| Formula | Symmetry | Functional | Remark | Result | expt. |
|---|---|---|---|---|---|
| Mn3Ni2Sb2 | P-4m2, no. 115 | r2SCAN | - | maximum magnetic moment on an individual atom 3.92 Bohr magnetons; volume magnetization μ0M 0.52 T; magnitude of the spin polarisation P at the Fermi energy 61 %; magnetic energy difference ΔE = E_other − EFM (lowest-energy other order) -188 meV per magnetic atom | - |
| LiP | P21/c | r2SCAN | - | density ρ 2.01 g cm⁻³; energy above the convex hull of competing phases -8 meV atom⁻¹; atomisation energy per atom 3.09 eV/atom | density = 2.022 g/cm³ (LiAs type, single crystal, X-ray density, X-ray diffraction) |
| CsFeO2 | Cmce, no. 64 | r2SCAN+U | - | density ρ 4.63 g cm⁻³ | - |
| CsRb3S2 | Pmc2_1, no. 26 | r2SCAN+rVV10 | - | density ρ 3.56 g cm⁻³; energy above the convex hull of competing phases 2 meV atom⁻¹; atomisation energy per atom 2.82 eV/atom | - |
| Hf(TeO3)2 | P21/c | PBE | - | density ρ 5.42 g cm⁻³; energy above the convex hull of competing phases 13 meV atom⁻¹; atomisation energy per atom 5.15 eV/atom | - |
| Sc7ZrTi | Ama2 | r2SCAN | the magnetic order is undecided | magnetic moment 0.30 Bohr magnetons per atom | - |
| V(OH)F | Cc, no. 9 | r2SCAN | - | magnetic moment 0.00 Bohr magnetons per atom | - |
| HfFe2P2 | I4/mmm | r2SCAN | - | formation energy -0.72 eV/atom | - |
| Na2LiBe3As3 | P3m1, no. 156 | HSE06 | - | theoretical min. direct gap 2.06 eV | - |
| alpha-quartz BeF2 | P3121 | PBE | - | magnetic moment 0.00 Bohr magnetons per atom | - |
| 6H-SrIrO3 | C2/c | r2SCAN | - | volume per atom 12.7 Å³/atom | - |
| Ca2VO3I | P21/m | r2SCAN | - | volume per atom 17.2 Å³/atom | - |